Computed values

formula; space group; functional; remark; static εr; lab value
Ba2InRh3O8; R3m; DFT-PBEsol; doubtful; 13.7; -
Cs2NaInH6; Fm-3m; DFT-r2SCAN; -; 9.8; -
Na2TlBiI4Br2; P1; DFT-r2SCAN; -; 12.9; -
scheelite-type SrMoO4; I41/a; r²SCAN+D3(BJ)-ATM; -; 9.2; static permittivity = 9.49 (ceramic, microwave frequency)